Calculated properties

Formula; Case; Theory; Remark; Result
amorphous WO3, OH coverage 4.1 nm⁻² (native WOx model); "reaction C2H3O2* + H* → AcOH at a full inhibitor layer of acetic acid (bound by AcOH + OH* → C2H3O2* + H2O; 3.4 per nm²), 1.46 nm² cell"; transition-state theory on optB88-vdW//r2SCAN+rVV10; "r2SCAN+rVV10 missed its lab check on layers' densities and losses; a higher saddle may lie on the way; one patch of a glass that a learned potential made"; "Arrhenius activation energy Ea,f of the forward step, T = 250 °C 0.73 eV; log10 k_fwd (k_fwd in s⁻¹) at 250 °C 5.5; decadic logarithm of the reverse reaction rate constant, k in s⁻¹, at 250 °C 12.5"
a-Si3N4 with 4.3 NH2/nm² and 4.3 NH/nm²; "reaction C2H3O2* + H* → AcOH at a full inhibitor layer of acetic acid (bound by AcOH + NH2* → C2H3O2* + NH3; 4.3 per nm²), 1.16 nm² cell"; transition-state theory on rev-vdW-DF2//r2SCAN+rVV10; "r2SCAN+rVV10 missed its lab check on layers' densities and losses; a higher saddle may lie on the way; its edge-sharing tetrahedra may be unusually reactive; one patch of a glass that a learned potential made; the saddle may be that of another motion; the slab has a lower form"; "Arrhenius activation energy Ea,f of the forward step, T = 250 °C 2.08 eV; log10 k_fwd (k_fwd in s⁻¹) at 250 °C -7.5; decadic logarithm of the reverse reaction rate constant, k in s⁻¹, at 250 °C 10.4"
amorphous SiO2 with 4.1 OH/nm²; "reaction C5H15N2Si* + H* → CH4 + C4H12N2Si* at a full inhibitor layer of tris(dimethylamino)(methyl)silane (bound by SiMe(NMe2)3 + H* → SiC5H15N2* + C2H7N; 1.4 per nm²), 1.45 nm² cell"; transition-state theory on optB88-vdW//r2SCAN+rVV10; "r2SCAN+rVV10 missed its lab check on layers' densities and losses; one patch of a glass that a learned potential made; the saddle may be that of another motion; the slab has a lower form"; "Arrhenius activation energy Ea,f of the forward step, T = 250 °C 2.57 eV; log10 k_fwd (k_fwd in s⁻¹) at 250 °C -10.7; decadic logarithm of the reverse reaction rate constant, k in s⁻¹, at 250 °C -17.1"
bare Ru(0001) surface; "reaction CH3S* → CH3* + S* at a full inhibitor layer of methanethiol (bound by MeSH → CH3S* + ½ H2; 6.3 per nm²), 1.57 nm² cell"; transition-state theory on r2SCAN+rVV10; this method missed its lab check on layers' densities and losses; "Arrhenius activation energy Ea,f of the forward step, T = 250 °C 0.53 eV; log10 of the forward pre-exponential factor (in s⁻¹) at 250 °C 12.7; log10 k_fwd (k_fwd in s⁻¹) at 250 °C 7.6; lg(rf / s⁻¹) per site, reverse reaction excluded, T = 250 °C 7.6"
bare C54-TiSi2(001); "reaction C4H7O* → C3H7* + CO* at a full inhibitor layer of butanal (bound by butanal → C4H7O* + H*; 3.8 per nm²), 1.57 nm² cell"; transition-state theory on optB88-vdW//r2SCAN+rVV10; "r2SCAN+rVV10 missed its lab check on layers' densities and losses; the slab has a lower form"; "Arrhenius activation energy Ea,f of the forward step, T = 250 °C 1.42 eV; log10 k_fwd (k_fwd in s⁻¹) at 250 °C -0.2; lg(rf / s⁻¹) per site, reverse reaction excluded, T = 250 °C -0.2"
amorphous InGaZnO4 with 6.9 OH/nm²; "reaction C6H6N* + H* → aniline at a full inhibitor layer of aniline (bound by aniline + OH* → C6H6N* + H2O; 4.3 per nm²), 1.16 nm² cell"; transition-state theory on r2SCAN+rVV10; "this method missed its lab check on layers' densities and losses; one patch of a glass that a learned potential made; the slab has a lower form"; "Arrhenius activation energy Ea,f of the forward step, T = 250 °C 1.41 eV; log10 of the forward pre-exponential factor (in s⁻¹) at 250 °C 13.4; log10 k_fwd (k_fwd in s⁻¹) at 250 °C -0.2; decadic logarithm of the reverse reaction rate constant, k in s⁻¹, at 250 °C 4.4; EA (Arrhenius) for volatile product desorption at 250 °C 0.77 eV; log10(A_des / s⁻¹) for the gaseous product at 250 °C 18.1"
amorphous Al2O3 with 7.2 OH/nm²; "reaction C6H5S* + H* → PhSH at a full inhibitor layer of benzenethiol (bound by PhSH + OH* → C6H5S* + H2O; 2.7 per nm²), 1.11 nm² cell"; transition-state theory on rev-vdW-DF2//r2SCAN+rVV10; "r2SCAN+rVV10 missed its lab check on layers' densities and losses; one patch of a glass that a learned potential made; the reference surface relaxed to a lower form; the slab has a lower form"; "Arrhenius activation energy Ea,f of the forward step, T = 250 °C 0.13 eV; log10 k_fwd (k_fwd in s⁻¹) at 250 °C 11.8; decadic logarithm of the reverse reaction rate constant, k in s⁻¹, at 250 °C 8.7"
hydroxylated monoclinic ZrO2(-111) facet bearing 4.5 bridging OH groups per square nanometer; "reaction C6H6N* + H* → aniline at a full inhibitor layer of aniline (bound by aniline + OH* → C6H6N* + H2O; 2.3 per nm²), 1.33 nm² cell"; transition-state theory on r2SCAN+rVV10; this method missed its lab check on layers' densities and losses; "Arrhenius activation energy Ea,f of the forward step, T = 250 °C 0.23 eV; log10 of the forward pre-exponential factor (in s⁻¹) at 250 °C 12.7; log10 k_fwd (k_fwd in s⁻¹) at 250 °C 10.5; decadic logarithm of the reverse reaction rate constant, k in s⁻¹, at 250 °C 10.2; EA (Arrhenius) for volatile product desorption at 250 °C 1.61 eV; log10(A_des / s⁻¹) for the gaseous product at 250 °C 18.1"